Calculated properties

We ran r2SCAN on an O atom (bonded to 2 In and 1 Zn; to 2 In and 2 Zn without the defect; 2.90 Å from the defect) at interstitial H (charge +1; as a hydroxyl; nearest metals In at 2.7 Å, Zn at 2.8 Å, In at 2.8 Å, In at 3.1 Å and In at 3.1 Å) in melt-quenched amorphous InGaZnO4 (quench rate 270 K/ps) (remark: such values missed their lab check; a learned potential made the glass; includes a lasting rearrangement of the glass) and found that its ¹⁷O QCC (C_Q) is 3.59 MHz and its electric-field-gradient (EFG) asymmetry η is 0.11.